HSE03 gives a neutral hafnium vacancy (VHf) in a sheet of HfZrSe4 (24-atom cell) (remark: doubtful) a theoretical widest DOS gap near the Fermi level EF of 1.095 eV and a total spin magnetic moment of the cell of 0.000 μ_B.

revPBE gives a neutral In-on-Ga antisite (site 2 of 2) in InGaAlAs3 (space group P1) (24-atom cell) a theoretical widest DOS gap near the Fermi level EF of 0.325 eV and a theoretical energy gap between occupied and unoccupied states of 0.325 eV.